Computed values

amorphous Co68Y19Al7B6 by r2SCAN (remark: a learned potential made the glass; this method failed its lab check) → vibrational thermal conductivity at room temperature 0.63 W m⁻¹ K⁻¹
amorphous Fe78B15Zr7 by r2SCAN (remark: a learned potential made the glass; this method failed its lab check) → vibrational thermal conductivity at room temperature 0.85 W m⁻¹ K⁻¹
amorphous W58Co27Ta15 by r2SCAN (remark: a learned potential made the glass; this method failed its lab check) → vibrational thermal conductivity at room temperature 0.55 W m⁻¹ K⁻¹
amorphous Fe57B20Nb13Co10 by r2SCAN (remark: a learned potential made the glass; this method failed its lab check) → vibrational thermal conductivity at room temperature 0.82 W m⁻¹ K⁻¹
amorphous Fe37Ni36B12Si10Cr5 by r2SCAN (remark: a learned potential made the glass; some cells are partly ordered; this method failed its lab check) → vibrational thermal conductivity at room temperature 0.88 W m⁻¹ K⁻¹
amorphous Zr55Zn40Co5 by r2SCAN (remark: a learned potential made the glass; this method failed its lab check) → vibrational thermal conductivity at room temperature 0.63 W m⁻¹ K⁻¹
amorphous Fe74P16Ti10 by r2SCAN (remark: a learned potential made the glass; this method failed its lab check) → vibrational thermal conductivity at room temperature 0.87 W m⁻¹ K⁻¹
amorphous Co82Zr7B6P5 by r2SCAN (remark: a learned potential made the glass; some cells are partly ordered; this method failed its lab check) → vibrational thermal conductivity at room temperature 0.87 W m⁻¹ K⁻¹
amorphous Fe58Nb20Cr11Sc11 by r2SCAN (remark: a learned potential made the glass; this method failed its lab check) → vibrational thermal conductivity at room temperature 0.74 W m⁻¹ K⁻¹
amorphous Fe54Co34Ta12 by r2SCAN (remark: a learned potential made the glass; this method failed its lab check) → vibrational thermal conductivity at room temperature 0.75 W m⁻¹ K⁻¹
amorphous Co75Si15Nb10 by r2SCAN (remark: a learned potential made the glass; some cells are partly ordered; this method failed its lab check) → vibrational thermal conductivity at room temperature 0.86 W m⁻¹ K⁻¹
amorphous Fe75P25 by r2SCAN (remark: a learned potential made the glass; this method failed its lab check) → vibrational thermal conductivity at room temperature 0.83 W m⁻¹ K⁻¹
amorphous Co44Fe33B23 by r2SCAN (remark: a learned potential made the glass; this method failed its lab check) → vibrational thermal conductivity at room temperature 0.92 W m⁻¹ K⁻¹
amorphous Fe73Al18Ta9 by r2SCAN (remark: a learned potential made the glass; some cells are partly ordered; this method failed its lab check) → vibrational thermal conductivity at room temperature 0.72 W m⁻¹ K⁻¹
amorphous Fe72B28 by r2SCAN (remark: a learned potential made the glass; this method failed its lab check) → vibrational thermal conductivity at room temperature 0.86 W m⁻¹ K⁻¹
amorphous Fe60Co24P16 by r2SCAN (remark: a learned potential made the glass; this method failed its lab check) → vibrational thermal conductivity at room temperature 0.88 W m⁻¹ K⁻¹
amorphous Co34P25Fe23Ta18 by r2SCAN (remark: a learned potential made the glass; this method failed its lab check) → vibrational thermal conductivity at room temperature 0.55 W m⁻¹ K⁻¹
amorphous Co55Fe35B10 by r2SCAN (remark: a learned potential made the glass; this method failed its lab check) → vibrational thermal conductivity at room temperature 0.97 W m⁻¹ K⁻¹
amorphous Fe73Nb14Ta13 by r2SCAN (remark: a learned potential made the glass; some cells are partly ordered; this method failed its lab check) → vibrational thermal conductivity at room temperature 0.65 W m⁻¹ K⁻¹
amorphous Fe72B23Al5 by r2SCAN (remark: a learned potential made the glass; this method failed its lab check) → vibrational thermal conductivity at room temperature 0.87 W m⁻¹ K⁻¹
amorphous Fe64Ni18B10Ta8 by r2SCAN (remark: a learned potential made the glass; this method failed its lab check) → vibrational thermal conductivity at room temperature 0.76 W m⁻¹ K⁻¹
amorphous Fe61B21P18 by r2SCAN (remark: a learned potential made the glass; this method failed its lab check) → vibrational thermal conductivity at room temperature 0.77 W m⁻¹ K⁻¹
amorphous Co61Ga20Zr19 by r2SCAN (remark: a learned potential made the glass; this method failed its lab check) → vibrational thermal conductivity at room temperature 0.81 W m⁻¹ K⁻¹
amorphous Fe60Co27Ta7B6 by r2SCAN (remark: a learned potential made the glass; this method failed its lab check) → vibrational thermal conductivity at room temperature 0.83 W m⁻¹ K⁻¹